Calculated properties

| compound | space group | theory | remark | highest phonon wavenumber at q = 0 (without LO–TO splitting) [1/cm] |
|---|---|---|---|---|
| MgScNiCu | #216 | PET-OMat-S (machine-learned potential) | without LO-TO splitting | 282 |
| BaSr3Cu2 | C2/m | PET-OMat-S (machine-learned potential) | without LO-TO splitting | 161 |
| FeRhS4 | #14 | PBEsol | without LO-TO splitting | 410 |
| SrCaAg | #107 | PBEsol | without LO-TO splitting | 156 |
| Fe4Pd5 | #139 | PET-OMat-S (machine-learned potential) | without LO-TO splitting | 224 |
| CsNa2TaS4 | #121 | PBEsol | without LO-TO splitting | 429 |
| Mg2Ag2In | P4/mbm | PBEsol | without LO-TO splitting | 253 |
| CsLiZrF6 | #149 | PBEsol | without LO-TO splitting | 567 |
| ScZr5Ru4 | #123 | PET-OMat-S (machine-learned potential) | without LO-TO splitting | 258 |
| Pd2Au2Ag3 | C2/m | PET-OMAD-S (machine-learned potential) | without LO-TO splitting | 179 |
| FeTa2O6 | #12 | MACE-MPA-0 (machine-learned potential) | without LO-TO splitting | 843 |
| ordered Ba0.5Sr0.5ZnSi0.5Sn0.5 | #156 | PBEsol | without LO-TO splitting | 240 |